DFT results

r2SCAN gives Sn substituting for As (site 1 of 2) in Al3As2Sb [P63mc] (1 in 16) (remark: doubtful: the moment doesn't fit the electron count, so bands are partly filled on this k-mesh) a calculated widest gap near the Fermi level of 0.868 eV and a calculated gap between filled and empty levels of 0.000 eV.